tin antimonide (SnSb₃) in No. 25, neutral missing Sb atom (next to 6 Sb), 32 atoms/cell; r²SCAN; average outward breathing displacement of the defect's nearest neighbours: -0.172 angstrom; maximum host-atom displacement: 0.514 angstrom
Mn3Fe2Si3 in P63/mcm, Bi substituting for Si, 8.33% Bi; GGA-PBEsol; DOS near EF (about ±0.4 eV): 0.955 states/eV per atom; spin polarisation of the electronic states near the Fermi level: -11.42 %; total spin magnetic moment of the cell: 36.46 Bohr magnetons; highest spin moment of any atom: 2.819 Bohr magnetons
lithium barium titanium oxide (Li₂BaTiO₄) in No. 121, neutral missing Ti atom, 32 atoms/cell; mTASK; total spin magnetic moment of the cell: 4 Bohr magnetons; highest spin moment of any atom: 0.725 Bohr magnetons
Rb2LiIrH6 in P-3m1, (11-20) surface, 8.9 Å film; TASK; electron affinity (EA): 0.38 eV
Pb₃Sn₂S₃Te₂ in No. 8, P incorporated on the S sublattice (next to 5 Pb and 1 Sn), 1/9 substitution; HSE (remark: doubtful: it includes the strain energy of another functional's geometry); substitution energy E_sub: 1.63 eV
lanthanum copper tungsten oxide (LaCuW₂O₈) in No. 2, F incorporated on the O sublattice (site 7 of 8), 1/16 substitution; HSE; calculated max. energy gap near EF: 1.675 eV; calculated HOMO-LUMO energy gap ΔEHL: 1.675 eV; total spin magnetic moment of the cell: 1 Bohr magnetons; highest spin moment of any atom: 0.426 Bohr magnetons
FeRh2Al3 in P4/mmm, neutral Fe-on-Rh antisite, 24-atom cell, from the pure elements; LAK (remark: doubtful: it includes the strain energy of another functional's geometry); E_f: 2.44 eV
MnFe₂PtNi₂ intermetallic in No. 99, (110)-oriented surface, 3.7 Å thick; HISS (remark: not the ground state; doubtful: the cells may be in different spin or electronic states, so their differences needn't come from the stated change); net magnetization: 2.23 Bohr magnetons per atom
iridium nickel boride (IrNi₃B₂) in No. 12; HSE; calculated bandgap: 0.00 eV
magnesium cadmium tin oxide (MgCdSn₄O₆) in No. 8, neutral missing O atom (next to 1 Mg and 3 Sn), 36 atoms/cell; HSE06+D3(BJ); calculated max. energy gap near EF: 1.226 eV; calculated HOMO-LUMO energy gap ΔEHL: 1.226 eV
scandium aluminum carbide (ScAl₃C₃) in No. 194, Pb incorporated on the Sc sublattice, 1/6 substitution; r²SCAN; a-axis lattice constant: 3.363 angstrom; unit-cell parameter c: 16.90 angstrom; mean dopant–neighbour distance over the 6 closest atoms: 2.549 angstrom; atomic volume change ΔΩ/Ω0: 2.009 %
Ir2Si in Pnma, (010) surface, 8.0 Å film; TM (remark: doubtful: it includes the strain energy of another functional's geometry); surface formation energy: 2.84 J m-2
LuCuIn intermetallic in No. 189, (101̄0)-oriented surface, 18.9 Å thick; BEEF-vdW; DOS near EF (about ±0.2 eV): 0.560 states/eV per atom
TiVMo2N4 in P3m1, (11-20) surface, 5.6 Å film; HSEsol+SOC; DOS near EF (about ±0.2 eV): 0.320 states/eV per atom
MgVN2 in R-3m, (10-10) surface, 6.7 Å film; r2SCAN+D3(BJ)-ATM; net magnetization: 0.25 Bohr magnetons per atom
Zn₆S₅Se in No. 5, neutral interstitial Se, 36 atoms/cell; DD-r2SCANH; calculated max. energy gap near EF: 3.074 eV; calculated HOMO-LUMO energy gap ΔEHL: 3.074 eV